Computed values

Hf5Co4Ni (P4/mmm, #123), biaxially strained by +2% in the (001) plane by GGA-PBE -> density of electronic states g(E) within roughly 0.2 eV on either side of the Fermi level 0.811 states/eV per atom, DOS spin polarization near EF -1.53 %, maximum local spin moment 1.085 Bohr magnetons
ordered ZrTa0.5Nb0.5N2 (P-6m2, #187), biaxially strained by +1.5% in the (11-20) plane by GGA-PBE -> V/N 11.6 Å³ per atom
Zr3BC2 (I4/mmm, #139), pressurized to 16 GPa by GGA-PBEsol -> density of electronic states g(E) within roughly 0.2 eV on either side of the Fermi level 0.263 states/eV per atom
ScNaF4 (R-3m, #166), cell parameters taken from ScCuF4 by GGA-PBE -> calculated E_gap 6.13 eV
Be2YNbSi2 (P-3m1, #164) by MACE-MPA-0 (machine-learned potential) -> minimum optical phonon frequency ω_min at the Γ point (imaginary modes negative) 154.8 1/cm
zinc-blende GaN (F-43m), +2.4% biaxial strain in the (001) plane, other dimensions held by Stillinger-Weber (force field) -> strain energy 18.77 meV per atom, avg. in-plane stress (+ = tension) 10.48 GPa
ThPt2Si2 (I4/mmm), -3.6% biaxial strain in the (100) plane, other dimensions held by PET-MAD-S 1.6 (machine-learned potential) -> minimum optical phonon frequency ω_min at the Γ point (imaginary modes negative) 71.41 1/cm
CoFe (R-3m, #166) by GGA-PBEsol -> magnetic moment per atom 2.09 μB per atom [expt.: CoFe (Pm-3m): saturation moment per atom 2.4 μB (nearly complete atomic order)]
ordered Cd0.8Zn0.2Te (Cm, #8), biaxially strained by -1.5% in the (001) plane by Stillinger-Weber (force field) -> strain energy 3.417 meV per atom, avg. in-plane stress (+ = tension) -1.125 GPa
MgSnAs2 (R3m, #160), -1.5% [11-20] uniaxial strain by r2SCAN+D3(BJ) (remark: doubtful) -> density of electronic states g(E) within roughly 0.2 eV on either side of the Fermi level 0.032 states/eV per atom
MgZn5O6 (P-3m1, #164), -3% [11-20] uniaxial strain by GGA-PBE -> cell parameter a 3.064 Å, length of lattice vector c 15.08 Å, mass density 6.194 g/cm^3, avg. NN distance rNN 2.129 Å, distance from oxygen to the closest atom in its first coordination shell 2.101 Å, longest O bond length in the first coordination shell 2.241 Å
BaGa2ZrO6 (P4/mmm) by r²SCAN -> V/N 11.4 Å³ per atom
Fe5Co4Pt2Ni3 (P4mm, #99), -1.5% [001] uniaxial strain by EAM (force field) -> V/N 11.5 Å³ per atom
LaScAl2O6 (R32, #155) by SevenNet-0 (machine-learned potential) -> formation energy per atom -3.23 eV/atom
TiSiC2 (P3m1, #156), biaxially strained by -1.5% in the (0001) plane by GGA-PBEsol -> hole effective mass mh* harmonically averaged over directions 0.704 mₑ, strain energy 6.665 meV per atom, avg. in-plane stress (+ = tension) -6.233 GPa
InAlPSb (P3m1) by MACE-MPA-0 (machine-learned potential) -> bulk elastic modulus 59 GPa
SrPtSb (P-6m2, #187), biaxially strained by +1.5% in the (0001) plane by GGA-PBEsol -> strain component in the direction normal to (0001) -2.119 %
Pt3SSe5 (P3m1, #156) by LDA+SOC -> density of electronic states g(E) within roughly 0.2 eV on either side of the Fermi level 0.234 states/eV per atom
RuCoAl2 (P4/mmm, #123), [110], [001] shear strain component = +6.75% by MACE-MPA-0 (machine-learned potential) (remark: without LO-TO splitting) -> top zone-centre optical mode 373 1/cm
CsTlF3 (Fm-3m, #225), biaxially strained by -1% in the (001) plane by DFT-LDA -> V/N 20.0 Å³ per atom
Ca3ZnS4 (Pm-3m, #221) by mBJ -> me* 0.21 mₑ
PdS2 (P-3m1) by optB86b-vdW -> density of electronic states g(E) within roughly 0.2 eV on either side of the Fermi level 0.328 states/eV per atom, ⟨vF⟩ 4.262 10⁵ m/s
BaZrTi2O7 (Imma) by SevenNet-0 (machine-learned potential) -> V/N 12.7 Å³ per atom
ordered Mg0.5Zn0.5Se (P4/mmm, #123) by WC (remark: doubtful) -> density of electronic states g(E) within roughly 0.2 eV on either side of the Fermi level 0.149 states/eV per atom